MgGa<sub>2</sub>GeN<sub>4</sub>(001) surface (I-42m, No. 121), terminated by half a layer of Ga over 2 N
functional: r²SCAN
Δz of surface Ga (positive away from the slab center): -0.52 Å

Ag<sub>2</sub>Cd<sub>3</sub>P<sub>10</sub> (R3m, No. 160), Ge<sub>P</sub> center, site 3a at 0 0 0.53, in the growth that favours it most
functional: r²SCAN with HSE06 band edges
formation energy at the VBM for charge state 0: 0.97 eV
formation energy at the VBM for charge state -1: 1.53 eV